## aminated monoclinic HfO2(001), with 3.8 bridging NH2 and 3.8 bridging OH per nm², surface Hf atom (bonded to 5 O and N, and to Cl of the adsorbate; 1.2 Å below the adsorbate-free surface's top heavy atom) beside intact adsorbed MoO2Cl2, coverage 0.95 per nm²
r2SCAN ΔSCF on r2SCAN+rVV10 geometries results
remark: its lab check passed, but had no case like this; the surface is metastable, as it has a lower form; its calibration, in a metal, may not carry over; less sure for a transition metal in a compound
core-level Hf 4f7/2 binding energy (from the vacuum level of the adsorbate-free surface, calibrated to one measured line): 20.84 eV